First-principles data

- amorphous InGaZnO$_{4}$ cooled from the melt at 270 K/ps, In atom (neighbours O at 2.05, 2.09, 2.11, 2.13 and 2.16 Å; nearest metal Zn at 3.07 Å; 2.3 Å from the defect) at an O vacancy (charge +2; the missing O was bonded to 3 In and 1 Ga; nearest metals In at 2.2 Å, In at 2.3 Å, Ga at 2.3 Å, In at 2.7 Å and In at 3.4 Å): r²SCAN ΔSCF (remark: not checked against measurements; a learned potential made the glass; the structure isn't a minimum in HSE06; without the cell's charged background, about 0.2 eV higher per unit of positive charge) core-level In 3d binding-energy shift (relative to its element's mean in the defect-free film) 0.19 eV